According to r2SCAN+rVV10, a MoS2/WSSe van der Waals heterostructure has an interfacial binding energy (Eb) of 18.0 meV/Å^2, a d_int of 3.49 Å and an interface dipole Δ of 0.0776 eV.
At the r2SCAN+rVV10 level, Fddd Sc2Te3(001) on I-42d MgSiAs2(101) shows an ideal work of separation of 0.591 J m⁻², a minimum atom–atom distance between film and substrate of 2.64 Å and an interface dipole Δ of 0.187 eV.
At the r2SCAN+rVV10 level, Pm-3m CsBr(110) on Pn-3m Cu2O(110) shows a minimum atom–atom distance between film and substrate of 2.29 Å.
According to r2SCAN+rVV10, the La2TeI2 homobilayer has a W_sep of 0.207 J m⁻², an interlayer shear stiffness of 9.56 GPa/nm and a gap between the layers' outermost nuclei of 3.32 Å.
At the r2SCAN+rVV10 with HSE06 band edges level, Pt (111)/ZrS2 monolayer (remark: this method failed a lab check: a barrier's change between two contacts, against spectra) shows a Schottky barrier to the conduction band of 0.758 eV and a Schottky barrier to the valence band of 1.23 eV.
At the r2SCAN+rVV10 level, the Fm-3m Au (111)/F-43m ZnSe (111)A interface, lattice match 3 shows a minimum atom–atom distance between film and substrate of 2.57 Å and an interface dipole Δ of -0.213 eV.
At the r2SCAN+rVV10 level, the Fm-3m LiI (100)/F-43m InP (100) interface shows an ideal work of separation of 0.565 J m⁻², a minimum atom–atom distance between film and substrate of 2.62 Å and an interface dipole Δ of -0.0667 eV.
According to r²SCAN, ZrNi2RuBe2 (#65) has a K0 of 189 GPa.
According to HSE06 with spin–orbit coupling, the InGaAs (In content 43.75%)/InAlAs (In content 68.75%) interface, (001) orientation, at the in-plane lattice constant of In0.5Al0.5As has a ΔEc (In0.6875Al0.3125As relative to In0.4375Ga0.5625As) of 0.249 eV, a ΔEv (In0.4375Ga0.5625As relative to In0.6875Al0.3125As) of 0.113 eV, a calculated bandgap of In0.4375Ga0.5625As of 0.645 eV and a calculated bandgap of In0.6875Al0.3125As of 1.01 eV.
According to a dielectric-dependent hybrid with spin–orbit coupling, the β-(Al0.25Ga0.75)2O3/β-AlIn0.25Ga0.75O3 interface, (001) orientation, at the in-plane lattice constant of β-Ga2O3 has a ΔEc (β-AlIn0.25Ga0.75O3 relative to β-(Al0.25Ga0.75)2O3) of 0.166 eV, a calculated bandgap of β-(Al0.25Ga0.75)2O3 of 5.39 eV and a calculated bandgap of β-AlIn0.25Ga0.75O3 of 5.71 eV.
At the r²SCAN level, Hf5CuAl3 (P63/mcm) shows a K0 of 120 GPa.
At the derived from HSE06 and from an estimate of the branch point (r2SCAN+rVV10) level, TlGa3O6 (#33) shows a shifted BPE referenced to the bottom of the conduction band of 0.65 eV.
At the r2SCAN+rVV10 level, the I4/mcm TiSb2 (101)/Ia-3 In2O3 (110) interface shows a minimum atom–atom distance between film and substrate of 1.73 Å and an interface dipole Δ of 0.201 eV.
At the r2SCAN+rVV10 level, the Pm-3m YB6 (110)/Fm-3m NaCl (100) interface shows a minimum atom–atom distance between film and substrate of 2.73 Å and an interface dipole Δ of 0.488 eV.
According to r2SCAN+rVV10 with HSE06 band edges, Pmc21 AlGaN2(010) [wurtzite (10-10)] on 6H SiC(10-10) has a ΔEv (AlGaN2 relative to SiC) of -1.28 eV and a ΔEc (AlGaN2 relative to SiC) of 0.193 eV.
According to r2SCAN+rVV10, P6/mmm VB2(10-12) on P-62m TaN(11-20) has a minimum atom–atom distance between film and substrate of 1.56 Å.